First-principles data

Within r²SCAN+rVV10, the (111) Ag2CuSbS4 surface (I-42m) is found to have a surface energy of 0.47 J/m².
the (10-11) ThRu3Si2 surface (P6/mmm) was studied in GGA-PBEsol, where its surface energy equals 2.27 J/m².
Within r2SCAN meta-GGA, the (11-3) La5In2 surface (C2/c) is found to have a surface energy of 0.82 J/m².
the (10-13) ThPdSi surface (P63mc) was studied in GGA-PBEsol, where its surface energy equals 1.63 J/m².